{"compound": "monoclinic Cu2MgSiO4", "space_group": "C2/m", "method": "PBE0", "min. optical phonon freq. at Γ (imag. as negative) [cm-1]": 114.0}
{"compound": "La2Pt4ZnAg3", "space_group": "C222", "system": "-2% biaxial strain in the (100) plane", "method": "DFT (r2SCAN)", "min. optical phonon freq. at Γ (imag. as negative) [cm-1]": 39.12}
{"compound": "paramontroseite VO2", "space_group": "Pnma", "system": "under biaxial strain of +1.2% in the (010) plane", "method": "DFT (PBEsol)", "min. optical phonon freq. at Γ (imag. as negative) [cm-1]": 58.05}
{"compound": "tetragonal ordered In0.5Al0.5P", "space_group": "I-42d", "method": "DFT (LDA)", "min. optical phonon freq. at Γ (imag. as negative) [cm-1]": 80.96}
{"compound": "hexagonal BaCd5", "space_group": "P6/mmm", "method": "DFT (PBEsol)", "min. optical phonon freq. at Γ (imag. as negative) [cm-1]": 43.94, "300 K lattice-scattering resistivity in the basal plane [uOhm cm]": 27.46, "c-axis electron-phonon resistivity at 300 K [uOhm cm]": 17.13, "λ": 0.517, "electronic mean free path ℓ at 300 K [nm]": 7.372}
{"compound": "hexagonal SrZnOTe", "space_group": "P63mc", "system": "under biaxial strain of -1.5% in the (10-10) plane", "method": "DFT (PBEsol)", "min. optical phonon freq. at Γ (imag. as negative) [cm-1]": 44.14, "⟨ε∞⟩": 6.238, "static refractive index n(0) averaged over directions": 2.498}
{"compound": "tetragonal Bi2O2Se", "space_group": "I4/mmm", "system": "under uniaxial strain of +1% in the [100] direction", "method": "DFT (r2SCAN)", "min. optical phonon freq. at Γ (imag. as negative) [cm-1]": -25.17}
{"compound": "tetragonal ordered Mg0.8Zn0.2O", "space_group": "I4/mmm", "method": "DFT (PBEsol)", "min. optical phonon freq. at Γ (imag. as negative) [cm-1]": 130.6, "⟨ε∞⟩": 3.560, "lattice thermal conductivity (κxx + κyy + κzz)/3 at 300 K [W m-1 K-1]": 20.05, "lattice thermal conductivity perpendicular to the c axis at 300 K [W m-1 K-1]": 22.41, "isotropic average of the lattice thermal conductivity tensor at 300 K in the absence of isotopic disorder [W m-1 K-1]": 20.92, "static refractive index n(0) averaged over directions": 1.887}
{"compound": "trigonal CdZn3SSe3", "space_group": "P3m1", "method": "DFT (PBEsol)", "min. optical phonon freq. at Γ (imag. as negative) [cm-1]": 33.07}
{"compound": "tetragonal WRuIr2", "space_group": "I-4m2", "system": "in the WRuNi2 lattice", "method": "hybrid DFT (HSE06)", "min. optical phonon freq. at Γ (imag. as negative) [cm-1]": 178.1}
{"compound": "orthorhombic BaCaBeSb2", "space_group": "Cmc21", "system": "external pressure of 0.5 GPa", "method": "DFT (PBEsol)", "min. optical phonon freq. at Γ (imag. as negative) [cm-1]": 54.01}
{"compound": "tetragonal SrAgO2", "space_group": "P4/mmm", "system": "uniaxial strain ∥ [001]: +1.6%, transverse dimensions constant", "method": "DFT (r2SCAN)", "min. optical phonon freq. at Γ (imag. as negative) [cm-1]": 97.13}